## InNTi₂ (#160)
r²SCAN results
density of states within about 0.4 eV of the Fermi energy: 0.505 states/eV per atom

## C₂Ta₃ (#166), Zr_Ta center (6-fold site), 1 in 21
HSE results
density of states within about 0.4 eV of the Fermi energy: 0.252 states/eV per atom

## titanium monotelluride (#62), P_Te center, 1 in 16
GGA-PBEsol results
density of states within about 0.4 eV of the Fermi energy: 0.746 states/eV per atom

## Au₂Ti (#139), Ni_Au center, 1 in 18
r²SCAN+rVV10 results
density of states within about 0.4 eV of the Fermi energy: 0.523 states/eV per atom
DOS spin polarization near E_F: 39.28 %
net spin magnetization integrated over the cell: 3.805 μB
max. atomic spin moment m_s: 0.446 μB